First-principles data

NbTi3 [I4/mmm, #139], (100) facet, 7.8 Å thick film by DFT (PBEsol) => N(E) within ~0.2 eV of EF 1.861 states/eV per atom
MnP-type nickel germanide by BLYP => N(E) within ~0.2 eV of EF 0.301 states/eV per atom
Co2YGe2 [I4/mmm, #139], (100) facet, 7.8 Å thick film by DFT (PBEsol) => N(E) within ~0.2 eV of EF 0.860 states/eV per atom
MoWC [P21212, #18], (001) facet, 12.0 Å thick film by DFT (r2SCAN) => N(E) within ~0.2 eV of EF 0.538 states/eV per atom
PdCo [P-6m2, #187], (11-20) facet, 6.6 Å thick film by DFT (PBEsol) => N(E) within ~0.2 eV of EF 1.315 states/eV per atom, spin polarisation near the Fermi level -73.17 %, maximum local spin moment 1.990 Bohr magnetons
ordered Zr0.5Ti0.5Si [Pmn21, #31] by DFT (PBEsol) => N(E) within ~0.2 eV of EF 0.291 states/eV per atom
NiAl [C2/m], (100) surface, 21.4 Å film by DFT (PBEsol) => N(E) within ~0.2 eV of EF 0.561 states/eV per atom
HfNb2TiC4 [C2/m], (010) surface, 7.9 Å film by DFT (PBEsol) => N(E) within ~0.2 eV of EF 0.323 states/eV per atom
PtMn [P4/mmm], (101) surface, 8.9 Å film by DFT (r2SCAN) (remark: not the ground state) => N(E) within ~0.2 eV of EF 0.378 states/eV per atom, spin polarisation near the Fermi level -23.20 %, maximum local spin moment 4.226 Bohr magnetons
Sn3Si2CGe4 [Imm2, #44], (100) facet, 8.0 Å thick film by DFT (r2SCAN) => N(E) within ~0.2 eV of EF 0.365 states/eV per atom
Zr2Hf2N3 [R3m, #160] by DFT (PBE) => N(E) within ~0.2 eV of EF 0.653 states/eV per atom
hcp ruthenium, (10-10) facet, 14.0 Å thick film by DFT (PBE) => N(E) within ~0.2 eV of EF 1.283 states/eV per atom
monoclinic cobalt monogermanide [C2/m, #12], (100) facet, 5.6 Å thick film by DFT (r2SCAN) => N(E) within ~0.2 eV of EF 0.706 states/eV per atom
bcc gold, (110) facet, 4.7 Å thick film by DFT (PBEsol) => N(E) within ~0.2 eV of EF 0.346 states/eV per atom
pyrite-type copper disulfide, (001) facet, 8.6 Å thick film by DFT (LDA) => N(E) within ~0.2 eV of EF 0.574 states/eV per atom
MnS (manganese sulfide), (001) film, roughly 12 Å in thickness, outermost Mn sites occupied by Cd by RPBE => N(E) within ~0.2 eV of EF 0.432 states/eV per atom, spin polarisation near the Fermi level 15.79 %, maximum local spin moment 3.893 Bohr magnetons
rock-salt yttrium bismuthide [Fm-3m, #225], (001) facet, 19.0 Å thick film by LDA (VWN) => N(E) within ~0.2 eV of EF 0.131 states/eV per atom
vulcanite (copper monotelluride), sheet, number of layers: 1 by r²SCAN+D4 (remark: doubtful) => N(E) within ~0.2 eV of EF 0.311 states/eV per atom
C16 RhZr2, (101) facet, 10.5 Å thick film by DFT (LDA) => N(E) within ~0.2 eV of EF 1.293 states/eV per atom
SiC (silicon carbide) [P63/mmc, #194], (10-10) facet, 12.4 Å thick film by r²SCAN+D3(BJ) => N(E) within ~0.2 eV of EF 0.345 states/eV per atom
AlRe2B2 [Cmmm, #65], (110) facet, 8.8 Å thick film by DFT (PBE) => N(E) within ~0.2 eV of EF 0.559 states/eV per atom
CuSe (copper(II) selenide) [P4/nmm, #129], sheet, 2-layer stack by PBE+D3(BJ) => N(E) within ~0.2 eV of EF 0.723 states/eV per atom
Ru2ThGe2 [I4/mmm, #139], (100) facet, 8.5 Å thick film by r²SCAN+D3(BJ)+SOC => N(E) within ~0.2 eV of EF 0.629 states/eV per atom
MoSi2-type PdTi2 [I4/mmm, #139], (110) facet, 6.6 Å thick film by DFT (PBE) => N(E) within ~0.2 eV of EF 1.766 states/eV per atom
AlHf [P-6m2, #187] by RPBE => N(E) within ~0.2 eV of EF 1.117 states/eV per atom, average band velocity magnitude at EF 3.661 10⁵ m/s
Ge2P2Te [P-3m1, #164], sheet, 3-layer stack by DFT (LDA) => N(E) within ~0.2 eV of EF 0.400 states/eV per atom
NiCoGeSi [Pmn21, #31], (010) facet, 5.3 Å thick film by DFT (r2SCAN) => N(E) within ~0.2 eV of EF 0.842 states/eV per atom
ordered Zr0.5Ti0.5N [P4/mmm, #123], (110) facet, 4.5 Å thick film by DFT (PBEsol) => N(E) within ~0.2 eV of EF 0.419 states/eV per atom
PtTiSe2Te2 [P3m1, #156] by r²SCAN+SOC => N(E) within ~0.2 eV of EF 0.339 states/eV per atom
marcasite-type chromium diantimonide, (001) facet, 7.8 Å thick film by DFT (PBEsol) (remark: not the ground state) => N(E) within ~0.2 eV of EF 0.669 states/eV per atom, spin polarisation near the Fermi level 31.77 %, maximum local spin moment 3.418 Bohr magnetons
NiMoP2 [P63/mmc] by DFT (PBEsol) => N(E) within ~0.2 eV of EF 0.280 states/eV per atom
InRuZrMg [P4mm, #99], (110) facet, 11.6 Å thick film by DFT (PBE) => N(E) within ~0.2 eV of EF 0.705 states/eV per atom